Sr$_{3}$Nb$_{2}$CrO$_{9}$ [P-3m1]
functional: PBE+U
a-axis length: 5.704 angstrom
c-axis lattice parameter: 6.992 angstrom